Computed values

r²SCAN+rVV10 run on AlSb(110) (F-43m) deposited on AgInSe2(101) (I-42d) finished: W_sep = 0.72 J/m2, shortest interatomic distance across the interface = 2.45 angstrom, interface dipole = -0.41 eV
r2SCAN run on silicon substituted for aluminum or gallium at the interface between Al0.5Ga0.5As and the GaAs(001) substrate, 1.56 x 10^14 cm^-2 finished: interface segregation energy with respect to a bulk-like site in GaAs = 0.01 eV, interface segregation energy with respect to a bulk-like site in Al0.5Ga0.5As = 0.00 eV, impurity transfer energy from bulk GaAs to bulk Al0.5Ga0.5As = 0.01 eV
r²SCAN+rVV10 run on P63/mmc MoS2(0001) on Fm-3m GeTe(111) finished: W_sep = 0.32 J/m2, shortest interatomic distance across the interface = 3.01 angstrom, interface dipole = 0.16 eV
r²SCAN+rVV10 run on Pm(0001) (P6_3/mmc) deposited on WSi2(001) (I4/mmm) finished: W_sep = 3.76 J/m2, shortest interatomic distance across the interface = 2.85 angstrom, Φ(Pm) − Φ(WSi2) = -1.28 eV